amorphous HfO2 with a surface fluorine density of 6.7 nm⁻², N atom (bonded to 2 C and Si, and to Hf of the surface) of intact adsorbed SiMe3(NMe2), adsorbate coverage of 0.84 per nm² by r²SCAN on r²SCAN+rVV10 geometries (remark: one small patch, and a learned potential made the glass; the surface is metastable, as it has a lower form) → Bader charge on N in the ground state -1.48 e, atoms-in-molecules (AIM) charge on N with the core vacancy present and its charge counted -1.31 e, gain in QTAIM electron population of the adsorbate due to the core hole (exaggerates the charge transfer) 0.14
bare TiN(100), N atom (in C6H18HfN3; bonded to 2 C and Hf, and to Ti of the surface; one of 2 alike) of the adsorbed product of the step Hf(NMe2)4 → Hf(NMe2)3* + NMe2*, coverage 0.86 per nm² by r²SCAN on r²SCAN+rVV10 geometries (remark: the program warned about the relaxation's electronic state; the product may have lower forms) → Bader charge on N in the ground state -1.32 e, max–min spread in initial-state N 1s chemical shifts among like atoms 0.05 eV
α-cristobalite SiO2(101) with 4.9 single silanols per nm², N atom (in C8H26N4Zr; bonded to H, 2 C and Zr; donating an H bond to O) of reacted Zr(NMe2)4 (turned into C8H26N4Zr (with H2 from the slab, on O)), coverage 0.61 per nm² by r²SCAN on r²SCAN+rVV10 geometries (remark: other products may be lower) → Bader charge on N in the ground state -1.25 e, atoms-in-molecules (AIM) charge on N with the core vacancy present and its charge counted -1.22 e, gain in QTAIM electron population of the adsorbate due to the core hole (exaggerates the charge transfer) 0.13
β-Si3N4(0001) surface with 6.0 NH2 and 6.0 NH groups per nm², surface N atom (bonded to H and Si, and to Hf of the adsorbate; accepting an H bond from N; 0.1 Å above the adsorbate-free surface's top heavy atom) beside the adsorbed product of the step N-H* + Hf(OtBu)4 → N-Hf(OtBu)3* + tBuOH, adsorbate coverage of 0.67 per nm² by r²SCAN on r²SCAN+rVV10 geometries (remark: the product may have lower forms) → Bader charge on N in the ground state -1.80 e, atoms-in-molecules (AIM) charge on N with the core vacancy present and its charge counted -1.47 e
clean (0001) surface of ruthenium, N atom (bonded to 2 H and N, and to Ru of the surface; one of 2 alike) of intact adsorbed N2H4, adsorbate coverage of 0.99 per nm² by r²SCAN on r²SCAN+rVV10 geometries → Bader charge on N in the ground state -0.82 e, atoms-in-molecules (AIM) charge on N with the core vacancy present and its charge counted -1.02 e, gain in QTAIM electron population of the adsorbate due to the core hole (exaggerates the charge transfer) 0.70
bare, unpassivated amorphous InGaZnO4, N atom (in C2H8NSi; bonded to 2 C and Si, and to Zn of the surface) of reacted SiH3(NMe2) (split into C2H8NSi (on O and Zn) and H (on Ga)), adsorbate coverage of 0.86 per nm² by r²SCAN on r²SCAN+rVV10 geometries (remark: one small patch, and a learned potential made the glass; other products may be lower) → Bader charge on N in the ground state -1.45 e, atoms-in-molecules (AIM) charge on N with the core vacancy present and its charge counted -1.30 e, gain in QTAIM electron population of the adsorbate due to the core hole (exaggerates the charge transfer) 0.22
Si2N2O (Cmc21), O on N's site next to a vacancy of Si, charge -3 by r2SCAN → Bader charge of one N atom 3.4 Å from the defect center -2.31 e, Bader charge of one N atom 3.6 Å from the defect center -2.31 e, Bader charge of one Si atom 3.6 Å from the defect center 3.11 e, Bader charge of one Si atom 3.7 Å from the defect center 3.11 e, Bader charge of one Si atom 3.8 Å from the defect center 3.11 e, Bader charge of one Si atom 4.2 Å from the defect center 3.11 e
hexagonal gallium nitride, B atom occupying a Ga lattice site complexed with the Ga vacancy, charge -3, atom: N with 3 Ga at 1.84 to 1.85 Å, 2.1 Å from the defect by r2SCAN → ground-state Bader charge of N -1.58 e, Bader charge difference Δq of N (defective minus pristine crystal) 0.03 e